Computed values

1. zinc-blende silicon carbide, Gd_Si, q = -1, n_def = 1 × 10²⁰ cm⁻³, no scattering by free carriers: HSE06 (partly with r²SCAN force constants) + T-matrix and Boltzmann transport (remark: the same calculation in r2SCAN missed its lab check on dopants that give free carriers; the defect's scattering is probably a little low; from a small supercell, whose images affect the defect strongly) mean phonon-defect scattering rate at 2 THz (force-constant perturbation only) 0.48 ns⁻¹, mean phonon-defect scattering rate at 3 THz (force-constant perturbation only) 3.0 ns⁻¹, mean phonon-defect scattering rate at 4 THz (force-constant perturbation only) 16 ns⁻¹, mean phonon-defect scattering rate at 6 THz (force-constant perturbation only) 300 ns⁻¹, mean phonon-defect scattering rate at 8 THz (force-constant perturbation only) 150 ns⁻¹, mean phonon-defect scattering rate at 12 THz (force-constant perturbation only) 44 ns⁻¹
2. neutral Sr atom interacting with a neutral Zr atom in vacuum, lowest state found, E(AB) − E(A) − E(B): scalar-relativistic ωB97M-V (remark: not checked against measurements) two-body interaction energy at 1.3 Å separation 61.71 eV, two-body interaction energy at 1.4 Å separation 41.74 eV, two-body interaction energy at 1.5 Å separation 28.34 eV, two-body interaction energy at 1.6 Å separation 19.24 eV, two-body interaction energy at 1.8 Å separation 8.894 eV, two-body interaction energy at 2 Å separation 3.972 eV
3. zinc-blende GaP (F-43m), Si on Ga's site next to a vacancy of P, in its lowest form at each charge: r2SCAN meta-GGA (remark: the pair may not be bound; not checked against measurements) (0/2+) thermodynamic transition level above the valence band edge 0.57 eV, d(E_T − E_V)/dp, +2/0 level -50 meV/GPa, d(E_C − E_T)/dp, +2/0 level 31 meV/GPa
4. a-Ir65B35, quenched from the melt: DFT (PBEsol) (remark: a learned potential made the glass) shortest d(B–B) 1.78 Å, shortest B–Ir distance 2.01 Å, shortest d(Ir–Ir) 2.52 Å
5. perovskite BaZrO3, (111) film at +2% biaxial strain, space group R-3c: DFT (PBEsol) (remark: not checked against measurements) strain energy with respect to the stress-free structure 50.9 meV per formula unit, average in-plane stress σ_avg (> 0 for tension) 5.7 GPa
6. (0001)-oriented β-Si3N4 with surface concentrations of 6.0 × 10¹⁴ NH2/cm² and 6.0 × 10¹⁴ NH/cm², Si atom (in C3H9Si; bonded to 3 C, and to N of the surface) of the adsorbed product of the step N-H* + SiMe3Cl → N-SiMe3* + HCl, adsorbed at a surface density of 0.67 × 10¹⁴ per cm²: r²SCAN on r²SCAN+rVV10 geometries (remark: the product may have lower forms) ground-state QTAIM charge of Si 2.89 e, Bader charge of Si with the core hole (hole charge included) 2.20 e, Bader electrons gained by the adsorbate upon core-hole creation (overestimates the charge transfer) 0.30
7. dissociative electron attachment to gas-phase HfCl2(OH)2 forming OH⁻ and HfCl2(OH): B2GP-PLYP-D3(BJ)//ωB97X-D3(BJ) (remark: not checked against measurements) thermodynamic energy threshold E_thr at 0 K 4.03 eV
8. gaseous Re(NH2), name: amidorhenium: ωB97M-V//ωB97X-D3(BJ) (remark: a structure keeps a stray imaginary mode) rhenium 5d content of the orbital containing the added electron in the relaxed negative ion 33 %, rhenium 6s content of the orbital containing the added electron in the relaxed negative ion 23 %, nitrogen 2p content of the orbital containing the added electron in the relaxed negative ion 12 %, nitrogen 2s content of the orbital containing the added electron in the relaxed negative ion 6 %, fraction of the relaxed anion's excess-electron orbital outside the occupied free-atom shells 26 %, RMS orbital radius of the additional electron in the relaxed negative ion 2.1 Å